Within ωB97X-D3(BJ), the transition state of the gas-phase protolysis IrF6 + HI → IrF5I + HF (quartet path, step 1 of 2) is found to have a distance between the Ir and F atoms whose bond is broken in the reaction of 1.97 angstrom, a Mayer bond order (MBO) of the Ir–F bond cleaved during the reaction of 0.50, a distance between the H and I atoms whose bond is broken in the reaction of 1.61 angstrom, a Mayer bond order (MBO) of the H–I bond cleaved during the reaction of 0.95, an Ir–I distance (bond formed in the reaction) of 3.62 angstrom and an Ir-I MBO (bond formed on reaction) of 0.04.

Within ωB97X-D3(BJ), gaseous IrF4⁻ (triplet, anion of: iridium tetrafluoride) is found to have an Ir(center)–F(ligand) distance of 1.908 angstrom, a smallest fluorine–iridium–fluorine angle of 87 degrees and a maximum F-Ir-F angle of 180 degrees.